Calculated properties

Pd2Nb, (010)-oriented film, thickness t ≈ 10 Å by PBEsol -> work function φ 4.50 eV
Sc4P2SeS (C2/c, No. 15) by r²SCAN+rVV10 (remark: doubtful: it includes the strain energy of another functional's geometry) -> ΔH_mix relative to Sc2PSe (Pmmn) and Sc2PS (Pmmn) 2.925 meV atom⁻¹
NiLaO3 (R-3c, No. 167), Al-on-Ni substitution, substituted fraction x = 1/8 by HSE06 (remark: doubtful: the cell isn't fully relaxed) -> density of states within about 0.4 eV of the Fermi energy 0.052 states/eV per atom, electron spin polarization in an energy window around EF 100 %, net magnetic moment of the simulation cell (spin only) 7 μB, maximum site-projected spin moment 1.603 μB
Y2RuFe3 (P63/mmc), (10-10) surface, 8.7 Å film by r2SCAN (remark: doubtful) -> surface formation energy 1.38 J/m2
PbMgSSe (P-6m2, No. 187), Sb-on-S substitution (next to 6 Mg), substituted fraction x = 1/8 by HSE06 (remark: doubtful) -> net magnetic moment of the simulation cell (spin only) 0.500 μB, maximum site-projected spin moment 0.229 μB
Ni2ZrSi2 (I4/mmm, No. 139), Re-on-Ni substitution, substituted fraction x = 1/10 by r2SCAN -> length of lattice vector a 3.774 Å, unit-cell parameter c 9.718 Å, average distance from the impurity site to the 4 nearest atoms 2.352 Å, change in cell volume per atom 2.062 %
CdBr2 (R-3m, No. 166) by r²SCAN+rVV10 -> effective mass of electrons 0.28 m0
V3SiC (Cmcm, No. 63) by PET-MAD-S 1.6 (machine-learned potential) (remark: without LO-TO splitting) -> top zone-centre optical mode 734 cm⁻¹
HfY2N3 (I4/mmm, No. 139), Bi-on-Y substitution, substituted fraction x = 1/10 by r2SCAN -> length of lattice vector a 3.378 Å, unit-cell parameter c 14.33 Å, average distance from the impurity site to the 6 nearest atoms 2.476 Å, change in cell volume per atom 1.112 %
Ta2Ti (110) surface (I4/mmm, No. 139), film 13.9 angstroms in thickness by LDA (VWN) (remark: doubtful: it includes the strain energy of another functional's geometry) -> surface formation energy 2.35 J/m2
AsOF (Cc, No. 9), Ge-on-As substitution, substituted fraction x = 1/12 by r²SCAN+rVV10 (remark: doubtful: differences from other cells or methods may come from unequal k-meshes, smearings or other settings) -> maximum site-projected spin moment 0.170 μB
Zn5Mg3S5Se3 (Pm, No. 6), P-on-Se substitution (site 3 of 3), substituted fraction x = 1/6 by PBEsol -> substitution energy E_sub 2.12 eV
WV2Si2 (P4/mbm, No. 127) by PBEsol -> density of states within about 0.2 eV of the Fermi energy 0.826 states/eV per atom, Voigt–Reuss–Hill shear modulus 119.9 GPa, Young's modulus (Voigt–Reuss–Hill average) 305.1 GPa, elastic stiffness c11 397.0 GPa, elastic stiffness c12 187.6 GPa, elastic stiffness c13 145.1 GPa
HfRhNiSn (F-43m), neutral Hf-on-Ni antisite, 32-atom cell by HSE06 -> density of states within about 0.4 eV of the Fermi energy 0.425 states/eV per atom
VNb3S6 (P6322, No. 182) by vdW-DF2 -> density of states within about 0.4 eV of the Fermi energy 0.157 states/eV per atom, electron spin polarization in an energy window around EF 45.97 %, maximum site-projected spin moment 1.724 μB
InCdTlBr6, (11-20)-oriented film, ≈10 Å thick, Br → Cl substitution at the outermost Br sites by EV93 -> ionisation energy 6.80 eV